We ran r2SCAN on N substituting for O, with H added, near the a-Al<sub>2</sub>O<sub>3</sub>/a-InGaZnO<sub>4</sub> interface (2.7 angstroms inside the Al<sub>2</sub>O<sub>3</sub> (amorphous) from interface 1) (remark: one site in one model; includes a wider rearrangement of the stack; an unsure charge correction; its depth differs with its charge; the passivant doesn't stay bonded at the defect; not checked against measurements) and found that its E<sub>B</sub>, positive when bound, relative to interstitial H 5.2 Å deep in amorphous Al<sub>2</sub>O<sub>3</sub>, E<sub>F</sub> at the centre of the amorphous InGaZnO<sub>4</sub> gap is 0.40 eV.